Mn0.25Co0.75B (space group Pnma), random alloy
functional: DFT (r2SCAN)
average sphere-integrated spin moment magnitude per Co atom: 0.37 Bohr magnetons
average sphere-integrated spin moment magnitude per Mn atom: 2.10 Bohr magnetons